Crystal	Space group	System	Method	Remark	Result
antiparallel bilayer PtS2 with AbC AcB stacking	-	stacking read from the bottom up, capitals denote anions, perpendicular displacement field D/ε0, positive from bottom to top, ions clamped, steps taken as upper minus lower vacuum with the bare field's potential drop subtracted	DFT-LDA	not checked against measurements	potential step at an applied field of 2 V/nm 1953.3 mV
non-crystalline In–Ga–Zn oxide with [In]:[Ga]:[Zn] = 3:1:2	-	In atom (neighbours O at 2.12, 2.12 and 2.16 Å; H at 2.25 Å; nearest metal In at 3.11 Å; 1.95 Å from the defect) with the most spin in its sphere at an O vacancy holding one H (charge 0; as H on metal; the missing O was bonded to 3 In; nearest metals In at 2.0 Å, In at 2.2 Å, In at 2.4 Å, Zn at 3.4 Å and Zn at 3.5 Å)	r²SCAN	not checked against measurements; a learned potential made the glass; it may ionize in a larger cell; this method's Ga and In couplings were 30 to 70% too small in two measured radicals; the isotropic part lacks core polarization; this form is never the stable one in HSE06	isotropic part of the ¹¹⁵In hyperfine tensor 6851 MHz; ¹¹⁵In hyperfine interaction along the principal axis of weakest coupling 6779 MHz; ¹¹⁵In A-tensor principal value (middle by absolute value) 6786 MHz; principal value of A(¹¹⁵In) with the largest magnitude 6987 MHz
HF2⁻-mediated Si–N bond breaking in the SiF3-NHSiH3 cluster model of silicon nitride in water	-	3 additional explicit water molecules, 1 M etchant, associative mechanism	LC-ωPBE-D3(BJ)/SMD//B3LYP-D4	this method missed its lab check	reactant-complex free energy at 25 °C, referenced to the free reactants 24.8 kJ/mol; ΔG of the first intermediate (adduct) vs. separated reactants at 25 °C -17.2 kJ/mol; G_rel of intermediate 2 (adduct, 25 °C, reference: reactants at infinite separation) -5.4 kJ/mol; Gibbs free energy of TS3 (Si-O bond formation) relative to the separated reactants at 25 °C 1.3 kJ/mol; relative Gibbs energy of intermediate 3 (adduct, 25 °C, separated reactants = 0) -52.2 kJ/mol; relative Gibbs free energy of transition state 4 at 25 °C (Si–N bond cleavage and H transfer, separated reactants = 0) -23.0 kJ/mol
Cl at the S site of monolayer SnS in its puckered, phosphorene-type phase (free-standing)	-	-	r2SCAN+rVV10+SOC	an unsure charge correction; such values missed their lab check	(-1/-2) defect level above the top of the valence band 2.35 eV; (-1/-2) defect level below the bottom of the conduction band -0.57 eV; charge-state transition energy E(-1/-2) on the absolute vacuum scale -2.61 eV
isolated slab with 5 metal-atom layers built from bulk ferroelectric Pca21 HfO2 in the (111) orientation	-	polarization along c, fluorine substituted for oxygen 2:1 on both surfaces, 2 O replaced per surface per 45 Å² cell	r2SCAN on r2SCAN+rVV10 geometries	not checked against measurements	ΔE_bulk of the parent phase relative to the m-phase (P21/c) 61.7 meV per cation
a shorted capacitor of tetragonal (P4mm) BaTiO3 (001) between Ir(001) electrodes	-	16 cation planes thick, ending in TiO2 below and BaO above, fcc Ir strained to fit the film, abrupt single-domain model, polarized toward the top interface	LDA on r2SCAN+rVV10 geometries	not checked against measurements; a band edge may be pinned at the Fermi level	electric field across the film thickness (negative when opposing the polarisation) 1.3 MV/cm
breaking of the germanium–germanium bond in GeH(GeH3)(SiH3)-GeH3 (a molecular model of SiGe) by the OH⁻ ion in water	-	reactants plus 3 explicit H2O, etchant conc. 1 M, direct non-adduct route	PBE0-D3(BJ)/SMD//B3LYP-D4	this method missed its lab check; ωB97M-V's barriers for Ge and SiGe are far above those from measured etch rates	overall free-energy barrier ΔG‡ (25 °C, largest climb from the reactants or any earlier minimum) 112.8 kJ/mol; log10 of the Eyring rate constant per bond (s⁻¹) at 25 °C and 1 M etchant -7.0
initially bare amorphous InGaZnO4, after adsorbing 12.0 HBr per nm²	-	removal of one surface atom as GaBr3(g), 1.16 nm² cell	r2SCAN+rVV10	not checked against measurements; a rebuilt layer, which a real surface needn't reach; an upper bound; one patch of a glass that a learned potential made	lowest-energy removal cost among the sites examined, any ligands taken off the surface 2.60 eV
gaseous Zn(OtBu)	-	name: (tert-butoxo)zinc	r2SCAN-D4//ωB97X-D3(BJ)	not checked against measurements	vertical IE 8.16 eV; vertical electron affinity (VEA) 1.41 eV; AEA 1.60 eV; anion vertical electron detachment energy (VEDE) 1.84 eV
amorphous Si3N4 surface terminated with 4.3 NH2 and 4.3 NH per nm²	-	etch step (*N)3Si(NH2) + HF(g) + NH3(g) → (*N)3SiF + NH3(g) + NH3(g) (HF replacing NH2, with NH3 as the proton's relay), Si site with initial Si-N bond lengths of 1.72, 1.75, 1.77 and 1.77 Å, cleavage of the 1.72 Å bond, 1.16 nm² surface cell	r2SCAN+rVV10	this method missed its lab check on barriers; its edge-sharing tetrahedra may be unusually reactive; one patch of a glass that a learned potential made; one site of one small amorphous model; the surface is metastable, as it has a lower form	relative TS energy (separated reactants = 0) -0.33 eV; reverse barrier from the adsorbed products 1.40 eV
a-TiO2 with a surface OH coverage of 4.1 per nm²	-	reaction O-H* + MoO2Cl2 → O-MoO2Cl* + HCl at a full inhibitor layer of bis(dimethylamino)dimethylsilane (bound by SiMe2(NMe2)2 + H* → SiC4H12N* + C2H7N; 2.0 per nm²), less one molecule per cell,, 1.46 nm² surface unit cell, gas-phase pressure of 10 Pa	transition-state theory on HSE06-D3(BJ)//r2SCAN+rVV10	not checked against measurements; one patch of a glass that a learned potential made; with estimated vibrations	log10 of the site-normalized net reaction rate in s⁻¹ at 250 °C, with competing channels neglected 3.1; log10 of the site-normalized net reaction rate in s⁻¹ at 400 °C, with competing channels neglected 2.4; log10 of the site-normalized net reaction rate in s⁻¹ at 550 °C, with competing channels neglected 1.9
zinc-blende Si0.5Ge0.5	-	chromium incorporated on the silicon sublattice (Cr(Si)), ordered phase of the alloy, minimum-energy defect configuration at each q	HSE	not checked against measurements	relaxation volume ΔV_rel of the 0 charge state 5.6 Å³; formation energy sensitivity to equibiaxial tensile strain in the (001) plane for the defect with charge 0, ∂E_form/∂ε -39 meV/%; strain derivative of the defect formation energy under uniaxial tension along [110], charge state 0 -19 meV/%
wurtzite AlN	P63mc	O on N's site next to a vacancy of N, charge 0	r²SCAN	such values missed their lab check	initial-state N 1s BE shift vs. pristine bulk (one atom, 2.6 Å from defect center) 0.19 eV; initial-state N 1s BE shift vs. pristine bulk (one atom, 3.5 Å from defect center) 0.15 eV; initial-state N 1s BE shift vs. pristine bulk (one atom, 3.7 Å from defect center) 0.14 eV; initial-state N 1s BE shift vs. pristine bulk (one atom, 3.8 Å from defect center) 0.11 eV; mean initial-state N 1s binding energy shift of 2 atoms at 4.0 Å from the defect centre, relative to the pristine crystal 0.06 eV; mean initial-state N 1s binding energy shift of 2 atoms at 4.3 Å from the defect centre, relative to the pristine crystal 0.04 eV
CH2CCHCCH adsorbate on PtSi(011) with Si termination, indexed with axes b < a < c	-	-	rev-vdW-DF2	-	d_min(C–Si), adsorbate C to surface Si 1.88 Å; longest intra-adsorbate C-H bond length 1.10 Å; longest intra-adsorbate C-C bond length 1.48 Å
gas-phase reaction Si(nPr)(OMe)3 + HF → Si(nPr)F(OMe)2 + MeOH	-	-	transition-state theory on ωB97M-V//PBE0-D3(BJ)	not checked against measurements; the barrier from the reactants' complex may be much higher	log10 of the pseudo-first-order rate constant in s⁻¹ at 100 Pa of co-reactant and 200 °C -3.6; log10 of the pseudo-first-order rate constant in s⁻¹ at 100 Pa of co-reactant and 300 °C -2.6; log10 of the pseudo-first-order rate constant in s⁻¹ at 100 Pa of co-reactant and 400 °C -1.9
F/a-Al2O3 at 7.2 F atoms nm⁻²	-	C atom (bonded to H and 2 C) of intact adsorbed acetylacetone (enol), surface coverage 0.90 nm⁻²	r2SCAN on r2SCAN+rVV10 geometries	one small patch, and a learned potential made the glass; the surface is metastable, as it has a lower form	C Bader charge (ground state) 0.14 e; QTAIM charge of C in the presence of the core hole, including the hole's charge -1.24 e; Bader electrons gained by the adsorbate upon core-hole creation (overestimates the charge transfer) 0.08
polar Pca2₁ phase of HfO2 with 3.12 cat.% Y and 3.12 cat.% Ta	-	no applied stress, one SQS realization with cell contents Hf30YTaO64	r2SCAN+rVV10	-	ρ 10.390 g cm⁻³; effective polar phonon wavenumber 309 1/cm
additional potassium atom in the amorphous Ta4N5 matrix	-	starting positions at the largest voids, after relaxation, mean over sites	PBEsol on r2SCAN geometries	the same calculation in r2SCAN missed its lab check; a learned potential made the glass; single hops understate the barrier to diffusion	single-hop diffusion barrier, easiest hop 3.64 eV; insertion energy at the transition state of the easiest hop, with respect to bulk K 4.20 eV
OH-terminated amorphous SiO2 (4.1 OH/nm²)	-	reaction O-H* + O-Si(OEt)3* → (O)2Si(OEt)2* + EtOH (later ligand exchange; following O-H* + Si(OEt)4 → O-Si(OEt)3* + EtOH; the grafted Si is bonded to one O of the surface), surface supercell of 1.45 nm²	transition-state theory on HSE06-D3(BJ)//r2SCAN+rVV10	r2SCAN+rVV10 missed its lab check on barriers; one patch of a glass that a learned potential made	log10(k/s⁻¹) at 100 °C -4.0; log10(k/s⁻¹) at 200 °C -0.7; log10(k/s⁻¹) at 300 °C 1.4; log10(k/s⁻¹) at 400 °C 3.0
gas-phase dissociation AsMe2⁺ → AsMe⁺ + CH3	-	-	ωB97M-V//ωB97X-D3(BJ)	not checked against measurements	E_diss at 0 K 3.26 eV
interfacial F at coincident Ir(111)/TiN(001)	-	A = 1.02 nm² per solute, coincidence lattice of 16:11 surface meshes, azimuthal rotation 4.3°, TiN strained by 3.6% and 0.3%	GGA-PBEsol	the same calculation in r2SCAN missed its lab check; an idealized interface, with no sites tried inside the TiN	change in Griffith work of interfacial separation per solute atom (Rice-Wang, negative if embrittling), solute on the iridium fracture surface -1.87 eV
nickel (Ni)	Fm-3m, No. 225	diffusion of interstitial oxygen, FM, at the highest saddle point for 3D diffusion, O coordinated by 4 Ni	RPBE	rough, from a coarse k-mesh	Ω_rel 12.3 Å³
the reaction CH3C(CH)(CH3)NH2* → CH3C(C)(CH3)NH2* + H* on Ir(111)	-	-	r2SCAN+rVV10//rev-vdW-DF2	not checked against measurements	reaction energy E_rxn, non-interacting separate adsorbates -0.24 eV
TlCu2S2	I4/mmm	r2SCAN structure	r2SCAN+SOC	-	ρ₀λ product along a (constant mean free path approximation) 16.2 ×10⁻¹⁶ Ω m²; product of bulk resistivity and electron mean free path for current along c, with constant mean free path 53.7 ×10⁻¹⁶ Ω m²; constant-mean-free-path ρλ (harmonic mean over the three principal axes) 21.1 ×10⁻¹⁶ Ω m²
reaction Cu(P(CH3)3)Cp(g) + 3 AlH3(N(CH3)3)(g) → CuAl2(s) + AlCp(g) + 3 N(CH3)3(g) + P(CH3)3(g) + 9/2 H2(g)	-	-	optB88-vdW//rev-vdW-DF2	this method missed its lab check, putting depositions too far uphill	ΔE_elec of reaction 0.40 eV; ΔrG at 200 °C, pi = 1 bar for every gas -3.00 eV; ΔrG at 300 °C, pi = 1 bar for every gas -3.66 eV; ΔrG at 400 °C, pi = 1 bar for every gas -4.31 eV
gadolinium-doped Al0.75Sc0.25N, rocksalt phase, doping level 12.5% of cation sites	-	no applied stress, one SQS realization with cell contents Al30Sc12Gd6N48	r2SCAN+rVV10	-	average effective coordination number of Al 5.3; average bond distance of Al to its bonded neighbors 2.053 Å; average effective coordination number of Sc 5.6; average bond distance of Sc to its bonded neighbors 2.183 Å; average effective coordination number of Gd 5.7; average bond distance of Gd to its bonded neighbors 2.325 Å
RuAl	Pm-3m	under a constant hydrostatic pressure of 8 GPa, in tension along [111], other stresses relaxed, stress and strain counted from the hydrostatic state	r²SCAN	run without spin, though a magnetic state lies lower at the highest stress; past the first instability in r2SCAN	true axial stress σt under 15% tensile strain 27.9 GPa; true axial stress σt under 17.5% tensile strain 28.5 GPa; true axial stress σt under 20% tensile strain 28.4 GPa; true axial stress σt under 22.5% tensile strain 28.2 GPa; true axial stress σt under 25% tensile strain 28.4 GPa; true axial stress σt under 27.5% tensile strain 28.3 GPa
fluorinated wurtzite ZnO(10-10), with 11.9 F per nm²	-	ligand transfer F* + TiCl4 → Cl* + TiFCl3, which hands Cl to a top Zn atom (originally bonded to 4 F and 1 O; already with 1 Cl in place of as many F), 1.34 nm² cell	HSE06-D3(BJ)//r2SCAN+rVV10	r2SCAN+rVV10 missed its lab check on barriers; no saddle was found; the barrier from the intact adsorbed state is unknown; the surface is metastable, as it has a lower form	Ea,overall (largest rise from any state to a later one, incl. desorption) 0.87 eV
conversion of singlet octahedral [MgF(H2O)5]⁺ to singlet trigonal bipyramidal [MgF(H2O)4]⁺ in aqueous solution	-	H₂O(l) used to balance the equation	r2SCAN-D4/SMD//B3LYP-D4 with no outer waters	not checked against measurements	standard Gibbs energy change (ΔG°, 25 °C) 11.3 kJ/mol
the gas-phase dissociative electron attachment e⁻ + InMe(acac) → InMe⁻ + acac	-	acac: acetylacetonato	B2GP-PLYP-D3(BJ)//ωB97X-D3(BJ)	not checked against measurements	thermochemical threshold at 0 K 2.37 eV
gold (Au)	Fm-3m, No. 225	freestanding NW (wire axis ∥ [110], D = 1.04 nm), 14 atoms per unit cell	r²SCAN	not checked against measurements	per-atom excess energy E_exc vs. bulk (0 K) 0.450 eV/atom; surface excess energy based on nominal area at 0 K 1.06 J m-2
non-crystalline In–Ga–Zn oxide with [In]:[Ga]:[Zn] = 3:2:1	-	11 non-hydroxyl O atoms (those within 4 Å of the defect) at interstitial H (charge -1; as a hydroxyl; nearest metals Zn at 2.3 Å, In at 2.5 Å, Ga at 2.6 Å, In at 2.8 Å and In at 3.4 Å)	r²SCAN	not checked against measurements; a learned potential made the glass; it may ionize in a larger cell; metals trap two of the electrons, and in HSE06 such forms are almost never as stable as charge +1; without the cell's charged background, about 0.2 eV higher per unit of positive charge	initial-state ⟨EB(defect) − EB(no defect)⟩ for the O 1s level of the same atoms 0.05 eV